First-principles data

Compound & Case & Method & Remark & TS I···Si distance (bond cleavage) [Å] & ν‡ (magnitude of the imaginary frequency, fixed slab) [cm^-1] & net Bader charge on the adsorbate in the activated complex [e] & ZPE difference between transition state and initial state [eV] \\
\hline
the reaction SiH2I2* → SiH2I* + I* on Si-terminated TaSi2(10-12) precovered with 6.5 I per nm² & 1.53 nm² cell & rev-vdW-DF2 & the barrier may be far too high, as the path may not begin at the reactant's lowest pose; the layer rearranges into a higher form than its reference, and a lower one may exist; the search may have missed a lower arrangement of the layer & 3.01 & 7 & -0.33 & -0.03 \\
SiH$_2$I$_2$* → SiH$_2$I* + I* on Br-precovered, Si-terminated tetragonal MoSi$_2$(112) (6.5 Br/nm²) & in-plane cell area 1.24 nm² & rev-vdW-DF2 & the layer has a lower arrangement that the search missed; the barrier may be too high, as the path starts above the reactants' lowest state; the surface itself rearranges; the layer rearranges into a higher form than its reference, and a lower one may exist & 3.05 & 26 & -0.24 & -0.04 \\